DFT results

We ran DFT (LDA) on the (110) surface plane of zinc telluride (ZnTe) (8.5 Å film) and found that its average nearest-neighbor distance ⟨dNN⟩ is 2.547 Å, its vertical distance between the film's topmost and bottommost nuclei is 6.771 Å and its shortest interatomic distance d_min is 2.538 Å. We ran DFT-PBEsol on the (110) surface of Hf5C2N3 (I4/mmm) (9.1 Å film) and found that its average nearest-neighbor distance ⟨dNN⟩ is 2.184 Å, its vertical distance between the film's topmost and bottommost nuclei is 6.979 Å and its shortest interatomic distance d_min is 2.081 Å.